Calculated properties

With DFT-r2SCAN, we obtain for AgNi2Si [I4/mcm, #140] a phonon-limited in-plane resistivity ρab at 300 K of 23.66 μΩ·cm, an e-ph resistivity at 300 K (I ∥ c) of 10.08 μΩ·cm, an electron-phonon coupling constant λ of 0.280 and a mean free path of electrons at 300 K of 8.057 nm.

Calculations on Ta2RuAl3 [P6_3/mmc, #194] with DFT-r2SCAN yield a phonon-limited in-plane resistivity ρab at 300 K of 70.50 μΩ·cm, an e-ph resistivity at 300 K (I ∥ c) of 46.46 μΩ·cm, an electron-phonon coupling constant λ of 0.640 and a mean free path of electrons at 300 K of 2.696 nm.

With DFT-r2SCAN, we obtain for PtNiAl2 [I-4m2, #119] a phonon-limited in-plane resistivity ρab at 300 K of 8.923 μΩ·cm, an e-ph resistivity at 300 K (I ∥ c) of 16.78 μΩ·cm, an electron-phonon coupling constant λ of 0.312 and a mean free path of electrons at 300 K of 15.74 nm.

With DFT-r2SCAN, we obtain for BaIrZnIn [R3m, #160] a phonon-limited in-plane resistivity ρab at 300 K of 42.66 μΩ·cm, an e-ph resistivity at 300 K (I ∥ c) of 128.7 μΩ·cm, an electron-phonon coupling constant λ of 0.582 and a mean free path of electrons at 300 K of 4.239 nm.

Calculations on BaIrNiCu [R3m, #160] with DFT-r2SCAN yield a phonon-limited in-plane resistivity ρab at 300 K of 16.93 μΩ·cm, an e-ph resistivity at 300 K (I ∥ c) of 63.77 μΩ·cm, an electron-phonon coupling constant λ of 0.261 and a mean free path of electrons at 300 K of 16.10 nm.

Calculations on TaNb3W2C3 [P3m1, #156] with DFT-r2SCAN yield a phonon-limited in-plane resistivity ρab at 300 K of 22.49 μΩ·cm, an e-ph resistivity at 300 K (I ∥ c) of 21.12 μΩ·cm, an electron-phonon coupling constant λ of 0.373 and a mean free path of electrons at 300 K of 7.332 nm.

Calculations on Cu [R-3m, #166] with DFT-PBEsol yield a phonon-limited in-plane resistivity ρab at 300 K of 1.937 μΩ·cm, an e-ph resistivity at 300 K (I ∥ c) of 1.827 μΩ·cm, an electron-phonon coupling constant λ of 0.128 and a mean free path of electrons at 300 K of 37.76 nm. Measurements on Cu (Fm-3m) find an electron–phonon coupling constant of 0.08 (femtosecond pump-probe reflectivity). Measurements on Cu (fcc, Fm-3m) find a resistivity of 1.7 μΩ cm (bulk) and a resistivity of 1.7 μΩ cm (293 K).

With DFT-r2SCAN, we obtain for LaPdGaZn [R3m] a phonon-limited in-plane resistivity ρab at 300 K of 52.00 μΩ·cm, an e-ph resistivity at 300 K (I ∥ c) of 128.0 μΩ·cm, an electron-phonon coupling constant λ of 1.236 and a mean free path of electrons at 300 K of 2.178 nm.

With DFT-r2SCAN, we obtain for TaW3 [P4/nmm, #129] a phonon-limited in-plane resistivity ρab at 300 K of 4.247 μΩ·cm, an e-ph resistivity at 300 K (I ∥ c) of 5.463 μΩ·cm, an electron-phonon coupling constant λ of 0.230 and a mean free path of electrons at 300 K of 28.57 nm.

With DFT-PBEsol, we obtain for Cu3GeS4 [I-42m, #121] (cell parameters taken from Ag3GeS4) a phonon-limited in-plane resistivity ρab at 300 K of 62.54 μΩ·cm, an e-ph resistivity at 300 K (I ∥ c) of 69.11 μΩ·cm, an electron-phonon coupling constant λ of 0.383 and a mean free path of electrons at 300 K of 4.313 nm.

Calculations on SrPt3Al2 [P6/mmm, #191] with DFT-PBEsol yield a phonon-limited in-plane resistivity ρab at 300 K of 27.25 μΩ·cm, an e-ph resistivity at 300 K (I ∥ c) of 4.598 μΩ·cm, an electron-phonon coupling constant λ of 0.268 and a mean free path of electrons at 300 K of 15.36 nm.

Calculations on VMo [P4/nmm] with DFT-r2SCAN yield a phonon-limited in-plane resistivity ρab at 300 K of 6.852 μΩ·cm, an e-ph resistivity at 300 K (I ∥ c) of 7.440 μΩ·cm, an electron-phonon coupling constant λ of 0.336 and a mean free path of electrons at 300 K of 9.772 nm.